Calculated properties

crystal; case; functional; remark; Hf 4f initial-state CLS with respect to the average line position in the a-HfO2 interior [eV]
HfO2/SiO2:N/Si(001); model's only Hf atom bonded to three O and two N in the amorphous HfO2 in a stack; PBEsol on HSE06 geometries; "atoms' shifts narrowly missed their lab check; one small model of the interface; the frozen core made Hf's shifts 21% too large in test molecules"; -0.60